Simulation summary

formula, symmetry, system, method, remark, result
Cl2 K1 Tl1, "P-3m1, trigonal", -, RPBE, -, formation enthalpy -1.5 eV atom⁻¹
Ge2 Ni2 Th1, "I4/mmm, tetragonal", +0.75% equibiaxial strain in (001), SevenNet-l3i5 (machine-learned potential), without LO-TO splitting, highest-frequency Γ mode without LO–TO splitting 225 cm^-1
CoNi3, R-3m, -, PET-OMat-S (machine-learned potential), -, stiffness matrix element C44 82.01 GPa; isotropic Poisson ratio (VRH) 0.288; polycrystalline P-wave velocity 6.008 km s⁻¹; transverse elastic wave velocity in the polycrystal 3.276 km s⁻¹; θD from elastic constants 492.6 K
N1 Ti1 W1, "Cm, monoclinic", -0.75% equibiaxial strain in (001), PET-OMAD-S (machine-learned potential), -, volume per atom 12 Å3/atom
Ge3 S1 Se1 Te1, "P3m1, trigonal", -, DFT (PBEsol), -, formation enthalpy -0.2 eV atom⁻¹
hexagonal diamond silicon, -, "+2.4% strain along [1-100], no Poisson relaxation", modified Tersoff (force field), -, lowest zone-centre optic mode frequency (negative when imaginary) 184.2 cm^-1
Hf1 N3 Ti1 Zr1, "P3m1, trigonal", +0.8% [11-20] uniaxial strain, PET-OMat-S (machine-learned potential), -, strain energy per atom 0.733 meV/atom; uniaxial stress (tension positive) 2.603 GPa
C5 Nb1 Ta2 Ti2, "R3m, rhombohedral", -0.5% equibiaxial strain in (10-10), MACE-MPA-0 (machine-learned potential), -, strain energy per atom 1.089 meV/atom; mean in-plane stress (negative in compression) -3.247 GPa